{"formula": "interstitial Sb atom in hydrogenated amorphous silicon containing 10 at.% hydrogen", "case": "total charge -1, EF halfway between the band edges, sample mean over cells with the metal at each cell's lowest-energy site", "xc": "r²SCAN+rVV10 on r²SCAN geometries", "remark": "not checked against measurements; a learned potential made the glass; the glass settled further in some cells", "E_sol (ref. bulk Sb) [eV]": -0.16, "solution energy relative to a free Sb atom [eV]": -2.95}
{"formula": "titanium monosilicide (TiSi)", "sg": "No. 62", "case": "substitutional palladium impurity at the silicon site, chemical-potential range limited by precipitation of the pure elements or by vacancies forming spontaneously, without other compounds as competing phases", "xc": "RPBE on r²SCAN geometries", "remark": "not checked against measurements", "dissolution energy of Pd from bulk Pd (Ti-rich) [eV]": -0.44, "dissolution energy of Pd from bulk Pd (Si-rich) [eV]": 1.04}
{"formula": "MoC", "sg": "P-6m2", "case": "interstitial Os", "xc": "optB86b-vdW on r²SCAN geometries", "remark": "not checked against measurements; it pushes an atom of Mo off its site", "dissolution energy of Os, referenced to bulk Os [eV]": 9.53}
{"formula": "Nb2N", "sg": "P-31m", "case": "Ta on Nb's site", "xc": "r²SCAN", "remark": "not checked against measurements", "Ta impurity formation energy, referenced to bulk Ta and bulk Nb [eV]": 0.01}
{"formula": "Mo atom dissolved interstitially in amorphous Y₂O₃", "case": "total charge +3, EF halfway between the band edges, sample mean over cells with the metal at each cell's lowest-energy site", "xc": "r²SCAN+rVV10 on r²SCAN geometries", "remark": "not checked against measurements; a learned potential made the glass; the glass settled further in some cells", "E_sol (ref. bulk Mo) [eV]": 0.49, "solution energy relative to a free Mo atom [eV]": -5.49}
{"formula": "Mg atom dissolved interstitially in amorphous Na₂Si₂O₅", "case": "total charge +2, EF halfway between the band edges, sample mean over cells with the metal at each cell's lowest-energy site", "xc": "DD-PBE0 on r²SCAN geometries", "remark": "not checked against measurements; a learned potential made the glass", "solution energy relative to a free Mg atom [eV]": -5.62}
{"formula": "single Co interstitial in amorphous SiO₂ containing one OH group for every six Si atoms", "case": "total charge -1, EF halfway between the band edges, sample mean over cells with the metal at each cell's lowest-energy site", "xc": "r²SCAN+rVV10 on r²SCAN geometries", "remark": "not checked against measurements; the glass is a bond-switching model", "E_sol (ref. bulk Co) [eV]": 3.69, "solution energy relative to a free Co atom [eV]": -1.21}
{"formula": "Zr atom dissolved interstitially in amorphous Si₃N₄", "case": "total charge +2, EF halfway between the band edges, sample mean over cells with the metal at each cell's lowest-energy site", "xc": "HSE06 on r²SCAN geometries", "remark": "not checked against measurements; a learned potential made the glass; the guest binds to a flaw of the glass in some cells", "solution energy relative to a free Zr atom [eV]": -5.72}
{"formula": "MoN", "sg": "Pnma", "case": "Ge on N's site", "xc": "optB86b-vdW on r²SCAN geometries", "remark": "not checked against measurements; the perfect host can distort, which makes this less sure", "Ge impurity formation energy, referenced to bulk Ge and N₂ [eV]": 5.12}
{"formula": "ZrC", "sg": "Fm-3m", "case": "W on Zr's site", "xc": "r²SCAN", "remark": "not checked against measurements", "W impurity formation energy, referenced to bulk W and bulk Zr [eV]": 1.89}
{"formula": "Ir atom dissolved interstitially in amorphous TiO₂", "case": "total charge +2, EF halfway between the band edges, sample mean over cells with the metal at each cell's lowest-energy site", "xc": "r²SCAN+rVV10 on r²SCAN geometries", "remark": "not checked against measurements; a learned potential made the glass", "E_sol (ref. bulk Ir) [eV]": 1.01, "solution energy relative to a free Ir atom [eV]": -6.57}
{"formula": "single Rh interstitial in amorphous SiO₂ containing one OH group for every six Si atoms", "case": "total charge +1, EF halfway between the band edges, sample mean over cells with the metal at each cell's lowest-energy site", "xc": "r²SCAN", "remark": "not checked against measurements; the glass is a bond-switching model", "E_sol (ref. bulk Rh) [eV]": 3.17, "solution energy relative to a free Rh atom [eV]": -2.24}
{"formula": "titanium diboride (TiB₂)", "sg": "No. 191", "case": "substitutional cadmium impurity at the titanium site, chemical-potential range limited by precipitation of the pure elements or by vacancies forming spontaneously, without other compounds as competing phases", "xc": "RPBE on r²SCAN geometries", "remark": "not checked against measurements; may not be converged with the cell's size", "dissolution energy of Cd from bulk Cd (Ti-rich) [eV]": 6.69, "dissolution energy of Cd from bulk Cd (B-rich) [eV]": 3.58}
{"formula": "AlCTa₂", "sg": "No. 194", "case": "substitutional zinc impurity at the aluminum site", "xc": "optB86b-vdW on r²SCAN geometries", "remark": "not checked against measurements", "Zn impurity formation energy, referenced to bulk Zn and bulk Al [eV]": 0.48}
{"formula": "W2C", "sg": "P-31m", "case": "N trapped at a vacancy of C, the lowest of the inequivalent C sites, N next to 6 W, including the vacancy's formation, N taken from N2 gas, removed C referred to the pure element", "xc": "RPBE on rescaled r²SCAN geometries", "remark": "not checked against measurements", "solution energy without ZPE correction [eV]": 0.41, "E_sol incl. r2SCAN ZPE [eV]": 0.43}
{"formula": "tantalum disilicide (TaSi₂)", "sg": "No. 180", "case": "interstitial beryllium", "xc": "RPBE on r²SCAN geometries", "remark": "not checked against measurements", "dissolution energy of Be, referenced to bulk Be [eV]": 1.72}